Computed values

vacant Si site near the boundary between Si₄O₅N₂ and a Si(001) substrate, 3.4 Å into the Si from interface 1, Si coordination 4
functional: hybrid DFT (HSE06)
remark: one site in one model; one charge is only metastable; the defect moves or rebonds away from this site; a nearby site is lower; a lower state of another sort isn't counted; not converged with the cell's size; this method missed its lab check; includes rebonding
vertical level above valence band of Si (charge -3 to -2): 1.40 eV
mass-weighted displacement ΔQ between the charge states (-2/-3): 11.1 amu^½ Å